Calculated properties

Calculations on hole-type charge carriers in Ag₂HfAs₂O₆ [C2/m] with HSE06+SOC yield a S at carrier concentration 1e+18 cm⁻³ and T = 300 K of 492 uV/K, a S at carrier concentration 1e+19 cm⁻³ and T = 300 K of 297 uV/K, a S at carrier concentration 1e+20 cm⁻³ and T = 300 K of 124 uV/K and a S at carrier concentration 1e+21 cm⁻³ and T = 300 K of 37 uV/K.

Calculations on La₂ZnMnO₆ [C2/m] with r2SCAN+U and HSE06 yield a highest polar longitudinal optical phonon frequency of 698 cm^-1.

Calculations on the O 1s core level of Sn5O6 [P21/c] (reference: IrO2, in space group 136) with r²SCAN yield a core-electron binding energy (CEBE) measured from the VB top of 529.43 eV, a chemical shift of the core level of -0.57 eV, a core-level binding energy shift due to initial-state effects of -1.72 eV and a core-level shift due to final-state effects of 1.15 eV.

With r²SCAN, we obtain for LiSm2OsO6 [P21/c] (at 300 K) a phononic part of the thermal conductivity for heat flow along the crystallographic a axis of 3.6 W/m-K, a κ_lat (b axis) of 3.4 W/m-K and a κL along c of 3.8 W/m-K.

Calculations on Rb₂Al₂Si₃O₁₀ [Fdd2] with r²SCAN (remark: signs depend on the cell's orientation) yield a r33 (ionic) of 1.51 pm/V, a r13 (ionic) of 0.76 pm/V, a r23 (ionic) of -0.61 pm/V, a r51 (ionic) of 0.47 pm/V and a r42 (ionic) of 0.04 pm/V.

With r²SCAN, we obtain for CuSiAsS [R3m] an average energy of the polar longitudinal-optic modes of 43 meV.

With r2SCAN+rVV10 and r2SCAN, we obtain for SrAg₂SnSe₂S₂ [C2] a longitudinal e_max of 0.39 C m⁻², a longitudinal d_max of 13.6 pC/N, a maximum shear piezoelectric charge constant of 39.5 pC/N, a hydrostatic d coefficient magnitude of 4.7 pC/N, an effective g33 along the optimum direction of 91.5 mV m/N and a maximum k_t² of 1.4 %.

Calculations on electron carriers in SrCa₂F₆ [I4/mmm] with r2SCAN+SOC yield a S at carrier concentration 1e+18 cm⁻³ and T = 300 K of -427 uV/K, a S at carrier concentration 1e+19 cm⁻³ and T = 300 K of -234 uV/K and a S at carrier concentration 1e+20 cm⁻³ and T = 300 K of -80 uV/K.